DFT results

Formula  Case  Method  Remark  Result
amorphous SiO2 film surface with an areal OH density of 4.1/nm²  reaction [C2H3O2]* + Mo(CO)6 → [C2H3O2]Mo(CO)5* + CO at a full inhibitor layer of acetic acid (bound by AcOH + OH* → C2H3O2* + H2O; 3.4 per nm²), cell footprint 1.45 nm²  rev-vdW-DF2//r²SCAN+rVV10  not checked against measurements; one patch of a glass that a learned potential made; the slab has a lower form  reaction energy from the separated reactants to the adsorbed products 0.30 eV; overall reaction energy, separated reactants to separated products 0.48 eV
lanthanum- and fluorine-doped tetragonal ZrO2 (space group P42/nmc) with La on 12.5% of the cation sites and F on 6.25% of the anion sites  zero external stress, random alloy modelled by one Zr28La4O60F4 SQS  r²SCAN+rVV10  the tetragonal cell is distorted, and is tetragonal only on average  average volume per cation 35.26 Å3
hexagonal gallium nitride  Mn-on-Ga substitution, charge state -1, 5 unpaired electrons  HSE  -  Mn–N distance to the 3 nearest N neighbors 2.06 Å; Mn–N bond-stretching force constant (3 nearest N neighbours) 6.7 eV/Å²; 4th shortest Mn–N interatomic distance 2.07 Å; k_stretch(Mn–N) for the 4th nearest N 6.0 eV/Å²
an O vacancy holding one H in amorphous In-Ga-Zn oxide (In:Ga:Zn = 3:2:1)  mean over sites  HSE06 + transition-state theory with r²SCAN prefactors  a learned potential made the glass; not checked against measurements; in r2SCAN it would probably ionise first at some sites  log10 of the hop rate (s⁻¹) for the lowest-barrier H jump between metal atoms, charge state +1, 100 °C -8.2; log10 of the hop rate (s⁻¹) for the lowest-barrier H jump between metal atoms, charge state +1, 250 °C -2.1; log10 of the hop rate (s⁻¹) for the lowest-barrier H jump between metal atoms, charge state +1, 400 °C 1.0